Calculated properties

| Formula | Case | Method | Remark | Result |
|---|---|---|---|---|
| β-Si3N4(0001) with 6.0 NH2 and 6.0 NH per nm² | reaction N-H* + Si2Cl6 → N-Si(SiCl3)Cl2* + HCl (first ligand exchange; SiCl3 = trichlorosilyl), 1.50 nm² cell | r2SCAN+rVV10 | other bonds change too | ΔZPE of reaction (separated reactants → separated products) -0.14 eV |
| chlorine-passivated silicon (110) surface | reaction BH3(g) + Cl* → BH2* + HCl(g) (exchange with a surface group; the two bonds swap partners) at a surface Si atom, 1.25 nm² simulation cell | r2SCAN+rVV10 | includes the strain of a crowded layer | ΔZPE of reaction (separated reactants → separated products) 0.03 eV |
| bare amorphous HfO2 | etch step (*Br)2(*O)2HfBr2 → the surface without it + HfBr4(g) (HfBr4 leaving; once the site has reacted with 4 HBr), 1.19 nm² cell | r2SCAN+rVV10 | one patch of a glass that a learned potential made; other bonds change too | zero-point correction to the reaction energy to the separated products 0.01 eV |
| otherwise clean Si(001)-2×1 with one C atom at the nearest like top-layer site not bonded to the site | reaction SiH2* → SiH* + H* (decomposition of an adsorbed fragment; the group's H moves to a surface Si atom that is two bonds from its site) bridging the two atoms of one dimer (Si and Si), 2.36 nm² simulation cell | r2SCAN+rVV10 | the path was followed in a higher electronic state | ΔE$_{ZPE}$ of the reaction -0.02 eV |
| adsorbate-free amorphous InGaZnO$_{4}$ | etch step (*F)2(*O)2(*OH)Zn → the surface without it + ZnF2(g) (ZnF2 leaving; once the site has reacted with 2 HF), in-plane supercell area: 1.16 nm2 | r2SCAN+rVV10 | one patch of a glass that a learned potential made; other bonds change too | zero-point correction to the reaction energy to the separated products -0.03 eV |
| otherwise clean 1 ML Si/Ge(001)-(2×1) | reaction Cl* + H* → HCl(g) (recombinative desorption) at neighbouring atoms of two dimers in one row (Si-Cl and Si-H), 2.56 nm² simulation cell | r2SCAN+rVV10 | a state with two lone dangling bonds may have a lower, spin-polarized form | zero-point energy correction to the reaction energy to the separated products -0.08 eV |
| clean Ge(100) p(2×2) with asymmetric dimers | etch step (*Ge)2(*GeCl)GeCl → (*Ge)2GeCl2 + *Ge (Cl moving from its neighbour; once the site has reacted with 1 Cl2), in-plane supercell area: 1.28 nm2 | r2SCAN+rVV10 | other bonds change too; the product isn't quite the equation's | zero-point correction to the reaction energy -0.01 eV |
| amorphous SiO$_{2}$ surface bearing 4.1 Si-CH$_{3}$ groups per square nanometer | etch step (*O)3Si(CH3) + HF(g) + HF(g) → (*O)2SiF(CH3) + *OH + HF(g) (HF breaking the Si-O back bond, with a second HF as the proton's relay), initial coordination shell of the reacting Si: 3 O at 1.62, 1.64 and 1.67 Å plus 1 C at 1.85 Å, scissile bond 1.62 Å, supercell area 1.45 nm² | r2SCAN+rVV10 | may include the release of crowding strain; one patch of a glass that a learned potential made; one site of one small amorphous model | ΔZPE of reaction (isolated reactants to isolated products) 0.07 eV |
| amorphous-phase Si$_{2}$N$_{2}$O | reaction Si-O + HF → Si-F + H-O of one molecule with one Si-O bond, one representative site, d(Si–O) = 1.64 Å, ∠Si–O–Si = 122°, attacked Si bound to 1 O + 3 N, leaving O to 2 Si | r2SCAN+rVV10 | a learned potential made the glass; other bonds change too; the attacked bond doesn't fully break | ZPE correction to the reaction energy (from the gas-phase molecule and pristine glass) 0.12 eV |
| Si$_{28}$B$_{24}$N$_{54}$C$_{8}$H$_{10}$ model of amorphous SiBCN with 8 at.% hydrogen | reaction B-N + NH3 → B-NH2 + H-N of one molecule with one B-N bond, for a typical B–N bond of 1.45 Å, with 2 N and 1 C neighbors on the attacked B and 1 B and 2 Si on the leaving N, whose other bonds make angles of 104° and 116° with this bond | r2SCAN+rVV10 | the glass is a bond-switching model; other bonds change too; this glass's gap and easiest reactions may be those of defects; the attacked bond doesn't fully break | ZPE correction to the reaction energy (from the gas-phase molecule and pristine glass) 0.20 eV |
| Mo(110) with 3.6 I per nm² on its terrace | etch step *MoI2 + *I → MoI3(g) (the Mo is an adatom, and takes I from the terrace), 1.12 nm² cell | r2SCAN+rVV10 | another form of the site takes a further ligand with no barrier; the open-shell product is less sure | zero-point correction to the reaction energy to the separated products -0.03 eV |
| amorphous LaAlO3 | reaction La-O + HF → La-F + H-O of one molecule with one La-O bond, at one 2.5 Å bond picked as typical, with the attacked La bonded to 6 O, and the leaving O to 1 Al and 3 La at angles of 94°, 98° and 141° to the bond | r2SCAN+rVV10 | a learned potential made the glass; other bonds change too; the molecule falls apart with no barrier | ZPE correction to the reaction energy (from the gas-phase molecule and pristine glass) 0.12 eV |
| W(110) with 5.3 Cl per nm² on its terrace | etch step *WCl3 + *Cl → WCl4(g) (the W is an adatom, and takes Cl from the terrace), 1.13 nm² cell | r2SCAN+rVV10 | the open-shell product is less sure | zero-point correction to the reaction energy to the separated products -0.05 eV |
| amorphous-phase Zr$_{2}$Al$_{2}$O$_{7}$ | reaction Al-O + HF → Al-F + H-O of one molecule with one Al-O bond, at one 1.84 Å bond between the attacked Al (bonded to 5 O) and the leaving O (bonded to 2 Al and 1 Zr, at 99° and 106° to the bond), selected for its low transition state | r2SCAN+rVV10 | a learned potential made the glass; other bonds change too; the molecule falls apart with no barrier; the attacked bond doesn't fully break | ZPE correction to the reaction energy (from the gas-phase molecule and pristine glass) 0.12 eV |